Computed values

CsRbSn<sub>2</sub>I<sub>4</sub>Br<sub>2</sub> (P2<sub>1</sub>, no. 4) was studied in r2SCAN+rVV10, where its shear modulus equals 7 GPa and its E-modulus equals 18 GPa. Within r²SCAN, K<sub>2</sub>S<sub>3</sub>O<sub>6</sub> (Pnma, no. 62) is found to have a shear modulus of 9 GPa and an E-modulus of 22 GPa. LiRe<sub>2</sub>Al (F-43m, no. 216) was studied in r²SCAN, where its shear modulus equals 100 GPa and its E-modulus equals 260 GPa. Rh<sub>2</sub>InAs (P2<sub>1</sub>/c, no. 14) was studied in r²SCAN, where its shear modulus equals 58 GPa and its E-modulus equals 153 GPa. NiCuC (P-3m1) was studied in r²SCAN, where its shear modulus equals 76 GPa and its E-modulus equals 202 GPa. Within r²SCAN, Mn<sub>2</sub>Pt<sub>5</sub>Cd<sub>3</sub> (P4/mmm, no. 123) is found to have a shear modulus of 64 GPa and an E-modulus of 171 GPa. Within r2SCAN+rVV10, NaSiSe<sub>2</sub> (P2/m, no. 10) is found to have a shear modulus of 16 GPa and an E-modulus of 40 GPa. Within r²SCAN, Ca<sub>3</sub>Al<sub>2</sub>Te<sub>2</sub>O<sub>12</sub> (I4<sub>1</sub>/acd, no. 142) is found to have a shear modulus of 65 GPa and an E-modulus of 159 GPa. Within r²SCAN, HfTi<sub>3</sub>C<sub>3</sub>N (R3m, no. 160) is found to have a shear modulus of 204 GPa and an E-modulus of 485 GPa. Ni<sub>5</sub>FeO<sub>6</sub> (C2/m, no. 12) was studied in r2SCAN+U, where its shear modulus equals 97 GPa and its E-modulus equals 252 GPa. Na<sub>2</sub>Ge<sub>2</sub>Se<sub>5</sub> (Pna2<sub>1</sub>, no. 33) was studied in r2SCAN+rVV10, where its shear modulus equals 13 GPa and its E-modulus equals 32 GPa. ScIn<sub>2</sub>TaO<sub>6</sub> (P312, no. 149) was studied in r²SCAN, where its shear modulus equals 34 GPa and its E-modulus equals 93 GPa. Zr<sub>5</sub>Ni<sub>6</sub>Sn<sub>5</sub> (I-4m2, no. 119) was studied in r²SCAN, where its shear modulus equals 72 GPa and its E-modulus equals 184 GPa. Ba<sub>4</sub>Ti<sub>11</sub>O<sub>26</sub> (P1, no. 1) was studied in r²SCAN, where its shear modulus equals 62 GPa and its E-modulus equals 161 GPa. GdY<sub>6</sub>HfSi<sub>8</sub>O<sub>28</sub> (P1, no. 1) was studied in r²SCAN, where its shear modulus equals 62 GPa and its E-modulus equals 157 GPa. KMn<sub>5</sub>Ge<sub>3</sub> (P4/nmm, no. 129) was studied in r²SCAN, where its shear modulus equals 27 GPa and its E-modulus equals 60 GPa.